CsLiAuBi (Ama2) / r²SCAN (remark: doubtful) / mean electron effective mass 0.28 m_e
Li2PbSSe2 (Cmc21) / r²SCAN / volume 25.6 Å³/atom
LaZrZn2Sb2 (P-3m1) / AM05 (remark: doubtful: it relaxed to a cell whose proportions differ from the given one's by over 8%) / volume 22.3 Å³/atom
As2O2Se (I4/mmm) / r²SCAN / lowest optical phonon at the zone centre (negative if imaginary) -253.2 cm⁻¹
Sr2MnMgO2Se2 (Cm) / HSEsol / net magnetic moment 0.00 μB/atom
Ta5Fe (P4/mmm), +2.4% biaxial strain in the (100) plane, other dimensions held / EAM (force field) (remark: without LO-TO splitting) / highest zone-center phonon frequency 192 cm-1
CsPN2 (Fd-3m) / r²SCAN / mean electron effective mass 0.39 m_e
ZnBi2F8 (C2/m) / WC (remark: doubtful) / hole mass (harmonic mean over directions) 1.706 m_e